DFT results

Formula  Case  Theory  Remark  Dissociation energy at 0 K [eV]
gas-phase dissociation HfMeCl3⁻ → HfCl3⁻ + CH3  -  ωB97M-V//ωB97X-D3(BJ)  not checked against measurements  2.86
the gas-phase dissociation SeI⁻ → Se + I⁻  -  ωB97M-V//ωB97X-D3(BJ)  not checked against measurements  1.38
gas-phase dissociation Mo(EtCp)(CO)2⁺ (rearranged) → Mo(EtCp)(CO)⁺ + CO  -  ωB97M-V//ωB97X-D3(BJ)  not checked against measurements; far from the other functionals; a ground state's spin is unsure  1.55
the gas-phase dissociation Ru(CO)3(thf)⁺ → Ru(CO)3 + THF⁺  thf: tetrahydrofuran  ωB97M-V//ωB97X-D3(BJ)  not checked against measurements  4.12